With DD-r2SCAN, we obtain for interstitial Pt (Pt_{i}) in diamond cubic silicon (in its lowest form at each charge) a lowest eigenvalue of the elastic dipole tensor in charge state 0 (positive for lattice expansion) of 8.0 eV, a middle principal value of the elastic dipole tensor Pij at q = 0 (positive = expands the crystal) of 8.9 eV and a P1 in the 0 charge state (elastic dipole principal values ordered P1 ≥ P2 ≥ P3, positive for dilatation of the crystal) of 8.9 eV.
With r2SCAN+rVV10, we obtain for the reaction Si-O + HF → Si-F + H-O of one molecule with one Si-O bond in porous organosilicate glass (SiCOH) with two methyl groups to three Si (modelled as Si27C18O45H54) (at one 1.64 Å bond picked for a low transition state, with the attacked Si bonded to 3 O and 1 C, and the leaving O to 2 Si at an angle of 128° to the bond, before the molecule comes) (remark: the glass is a bond-switching model) a net Bader charge of the silicon atom under attack of 3.14 e and a Bader charge of the leaving oxygen of -1.64 e.
Calculations on the intrinsic stacking fault on (111) in indium arsenide [F-43m] (under 3% tensile strain along the plane's normal, counting the work against that constant stress) with PBEsol on r2SCAN geometries yield an electron potential energy discontinuity at the fault, positive if higher on the cation-face side of 0.012 eV.
Calculations on the reaction Ga (second layer) + Si (top layer) → Ga (top layer) + Si (second layer) (direct exchange between the top two layers; the two bonded atoms swap places directly, with no adatom or vacancy to help) on bare Si(001)-(2×1) surface, biaxial strain −1.5% (2.29 nm² cell) with transition-state theory on r2SCAN+rVV10 (remark: not checked against measurements) yield a log₁₀ of the first-order rate constant for crossing the barrier from an intermediate, in s⁻¹, at 400 °C of 4.8, a log₁₀ of the first-order rate constant for crossing the barrier from an intermediate, in s⁻¹, at 600 °C of 6.7, a log₁₀ of the first-order rate constant for crossing the barrier from an intermediate, in s⁻¹, at 800 °C of 8.0 and a log₁₀ of the first-order rate constant for crossing the barrier from an intermediate, in s⁻¹, at 1000 °C of 8.8.
With DFT (r2SCAN), we obtain for an O atom (bonded to 1 In, 1 Ga and 1 Zn at 1.80 to 2.13 Å) in a-InGaZnO (In:Ga:Zn = 2:3:1) (defect-free, quenched sample 1) (remark: such values missed their lab check; a learned potential made the glass) a C_Q(¹⁷O) of -5.07 MHz and an electric field gradient asymmetry parameter of 0.42.
Calculations on adsorbed AlCl3 on bare Cu(111) (coverage 1.14 per nm², intact) with r2SCAN+rVV10 (remark: this method missed its lab check) yield an E_ads (vs. ½ Al2Cl6) of -0.90 eV.
Calculations on TiCpCl2 adsorbed on Si-terminated C54-TiSi2(111) with rev-vdW-DF2 (remark: this method missed its lab check) yield a ΔE_form (ref. Ti(s), CH4(g), HCl(g), H2(g)) of 1.27 eV.
Calculations on the reaction N-H* + MoCl5 → N-MoCl4* + HCl at a full inhibitor layer of 2,2,6,6-tetramethyl-3,5-heptanedione (enol) (bound by Hthd + NH2* → C11H19O2* + NH3; 1.7 per nm²) on amorphous Si3N4 with surface densities of 4.3 NH2 and 4.3 NH per nm² (1.16 nm² cell, gas at 10 Pa) with transition-state theory on HSE06-D3(BJ)//r2SCAN+rVV10 (remark: not checked against measurements; a higher saddle may lie on the way; from a constrained structure, not a true saddle; its edge-sharing tetrahedra may be unusually reactive; one patch of a glass that a learned potential made; the slab has a lower form; with estimated vibrations) yield a log10 of the reactive uptake coefficient at 400 °C of -13.3.
Calculations on m-HfO2(001) with 7.6 bridging OH nm⁻², after Br substitution of 5.7 OH nm⁻² (1.05 nm² cell) with rev-vdW-DF2//r2SCAN+rVV10 yield a vacuum potential energy step change from the unmodified surface, relative to the deep-slab potential of 1.36 eV.
With DFT (r2SCAN), we obtain for an In atom (bonded to 5 O; 3.98 Å from the defect) at an O vacancy (charge 0; the missing O was bonded to 1 In, 1 Ga and 1 Zn; nearest metals Zn at 1.4 Å, Ga at 1.7 Å, In at 1.9 Å, Zn at 2.8 Å and Zn at 3.4 Å) in low-density amorphous InGaZnO4 (5.53 g/cm³) (remark: not checked against measurements; a learned potential made the glass; with the core hole its sign may differ) an In 1s binding energy shift without final-state effects, relative to the In average in the defect-free film of 0.16 eV and an In 1s binding energy shift without final-state effects, relative to the same atom in the absence of the defect of -0.01 eV.
Calculations on the etch step (*O)SiF3 + PF5(g) → *OPF4 + SiF4(g) (PF5 breaking the last Si-O back bond; once the site has reacted with 1 HF) on α-quartz SiO2(0001) with 9.7 geminal silanols per nm² (1.44 nm² cell) with HSE06-D3(BJ)//r2SCAN+rVV10 (remark: r2SCAN+rVV10 missed its lab check on barriers; the saddle covers only part of the step) yield an E_act (adsorbed reactants → TS) of 3.18 eV and a barrier height relative to the separated reactants of 2.99 eV.
With DFT (r2SCAN), we obtain for PdGa [P213] (r2SCAN structure) a ballistic-limit conductance per cross-sectional area, current crossing the (001) plane of 0.474 ×10¹⁵ S/m², a ballistic-limit conductance per cross-sectional area, current crossing the (110) plane of 0.451 ×10¹⁵ S/m² and a ballistic-limit conductance per cross-sectional area, current crossing the (111) plane of 0.472 ×10¹⁵ S/m².
Calculations on an O atom (neighbours Ga at 1.86 Å (which has 4 O), Zn at 2.03 Å (3 O), In at 2.15 Å (6 O), Zn at 2.45 Å (5 O); 3.5 Å from the defect) at an O vacancy holding one H (charge -1; as H on metal; the missing O was bonded to 2 In and 2 Zn; nearest metals Zn at 1.8 Å, In at 2.0 Å, Zn at 2.3 Å, In at 2.7 Å and In at 3.7 Å) in a-InGaZnO (In:Ga:Zn = 5:1:6) with DFT (r2SCAN) (remark: not checked against measurements; a learned potential made the glass; it may ionize in a larger cell; metals trap two of the electrons, and in HSE06 such forms are almost never as stable as charge +1; without the cell's charged background, about 0.2 eV higher per unit of positive charge; with the core hole its sign may differ) yield an O 1s binding energy shift without final-state effects, relative to the O average in the defect-free film of -0.41 eV and an O 1s binding energy shift without final-state effects, relative to the same atom in the absence of the defect of -0.70 eV.
Calculations on monoclinic (P21/c) ZrO2 with Y on 6.25% of the cation sites and Nb on 6.25% of the cation sites (clamped to the polar phase's (001) plane at +2% biaxial strain, in its own lowest orientation, one quasi-random Zr28Y2Nb2O64 cell) with DFT (LDA) (remark: not checked against measurements) yield a smallest pseudocubic lattice constant of 5.114 angstrom, an intermediate pseudocubic lattice parameter of 5.124 angstrom and a longest edge of the pseudocubic cell of 5.321 angstrom.
Calculations on Cu at the Zn position (Cu_{Zn}) in wurtzite zinc oxide [P63mc] (charge 0, spin 1/2, about Cs symmetry, nucleus: Zn with 4 O at 1.97 to 1.98 Å, 3.22 Å from the atom with the most spin, mean of 2 alike) with DD-PBE0 on HSE06 geometries (remark: its structure isn't quite that of the measured centre) yield a zinc-67 nuclear quadrupole coupling constant (NQCC) of 1.62 MHz and a net unpaired spin inside the atomic Voronoi polyhedron of 0.002 electrons.
Calculations on a slab model of the monoclinic Hf0.5Zr0.5O2 (100) surface (P21/c, free-standing, 6 cation layers) (Hf and Zr in alternate planes, with 3 H2O taken up on each face per 27 Å² cell) with r2SCAN+rVV10 (remark: the same calculation in HSE06 missed its lab check; some molecules are loosely bound and turn easily; sensitive to the arrangement of H; the k-mesh can miss a band edge) yield an ionization energy (IE) from the bulk VBM to the mean vacuum level of the two faces of 6.52 eV.
Calculations on MoCl5 adsorbed on a full inhibitor layer of butanethiol (bound by BuSH → C4H9S* + ½ H2; 6.1 per nm²), less one molecule per cell, on bare Co(0001) (1.47 nm² cell) with optB88-vdW//r2SCAN+rVV10 (remark: not checked against measurements; the adsorbed precursor has a lower state, perhaps behind a barrier; the adsorbed precursor is ionized, so this holds only at about one per cell) yield a molecular ΔE_ads (negative for binding) of -1.63 eV.
Calculations on B2 MgAu [Pm-3m] (r2SCAN structure) with hybrid DFT (HSE06) yield a ballistic-limit conductance per cross-sectional area, current crossing the (001) plane of 0.817 ×10¹⁵ S/m², a ballistic-limit conductance per cross-sectional area, current crossing the (110) plane of 0.846 ×10¹⁵ S/m² and a ballistic-limit conductance per cross-sectional area, current crossing the (111) plane of 0.891 ×10¹⁵ S/m².
Calculations on the reaction BCl3(g) → BCl2* + Cl* (dissociative adsorption; BCl2 goes to the Ge atom and Cl to the Si atom) at the two atoms of one dimer (bare Si and bare Ge) on Si(001)-(2×1):H surface, apart from the reacting sites (2.36 nm² cell) with r2SCAN+rVV10 yield a zero-point energy correction to the adsorption energy before reaction of 0.01 eV and a ZPE correction to the reaction energy, separated reactants → product of 0.03 eV.
With PBEsol ΔSCF on r2SCAN+rVV10 geometries, we obtain for an O atom (bonded to O, and to Ru of the surface) of intact adsorbed O2 on Ru(0001), with a full layer of H in fcc hollows (coverage 0.99 per nm²) (remark: at best metastable, as a reacted form is lower; a bond of the surface opens) an O 1s core-level binding energy (CLBE, Fermi-level reference, aligned to one measured peak) of 530.66 eV.
Calculations on wurtzite Al0.75Sc0.25N containing 8.33 at.% boron relative to total cations ((0001) film at -3% biaxial strain, one quasi-random Al32Sc12B4N48 cell, uniform polarization reversal through the layered hexagonal structure) with r2SCAN+rVV10 (remark: this method missed its lab check; real films switch at far lower fields) yield a forward intrinsic coercive field (maximum-slope estimate from the switching path) of 32.3 MV/cm and a theoretical intrinsic coercivity from the steepest slope of the polarization-reversal path, backward of 32.8 MV/cm.
With HSE06 (partly with r2SCAN force constants) + T-matrix and Boltzmann transport, we obtain for B at the In position (B_{In}) in zinc-blende indium phosphide (neutral, 1e20 defects/cm³) (remark: the same calculation in r2SCAN missed its lab check) an average rate of phonon scattering by defects at 0.5 THz from bond-stiffness changes alone of 0.034 ns⁻¹, an average rate of phonon scattering by defects at 1 THz from bond-stiffness changes alone of 0.77 ns⁻¹, an average rate of phonon scattering by defects at 1.5 THz from bond-stiffness changes alone of 7.7 ns⁻¹, an average rate of phonon scattering by defects at 2 THz from bond-stiffness changes alone of 35 ns⁻¹ and an average rate of phonon scattering by defects at 3 THz from bond-stiffness changes alone of 65 ns⁻¹.
Calculations on aqueous [Cd(C2H4O7P2)(H2O)4]²⁻ (distorted octahedral, singlet, ligand bound by 2 phosphoryl O, protonated at alcohol O; ligand, in any protonation state: 1-hydroxyethane-1,1-diphosphonate) with ωB97M-V/SMD//B3LYP-D4 with no outer waters yield a lowest Wiberg bond order from Cd to the ligand's phosphoryl O of 0.11, a highest Wiberg bond order from Cd to the ligand's phosphoryl O of 0.14, a minimum cadmium–water Wiberg bond index of 0.08 and a Cd–H₂O Wiberg bond order (highest value) of 0.11.
With DFT-PBEsol, we obtain for adsorbed atomic S on the (111) surface of nickel [Fm-3m] (unreconstructed, with the B step (close-packed, with a triangular microfacet), on the vicinal (332) surface with terraces 11.3 Å wide, one S per 7.3 Å of step, with S at the step, bonded to 1 Ni of the step's foot, 2 Ni of the step's edge and 2 Ni of the terrace) (remark: not checked against measurements) an energy relative to the most stable terrace site of -0.46 eV.